## Ba5PdAg (space group P21/m)
DFT (r2SCAN) results
zz component of the Pd electric-field-gradient tensor in its principal axis system: -4.26 ×10²¹ V/m²
EFG asymmetry parameter η at the Pd site: 0.35
Pd quadrupolar coupling magnitude: 68.0 MHz
highest nuclear quadrupole resonance frequency of palladium: 19.9 MHz
zz component of the Ag electric-field-gradient tensor in its principal axis system: -6.95 ×10²¹ V/m²
EFG asymmetry parameter η at the Ag site: 0.23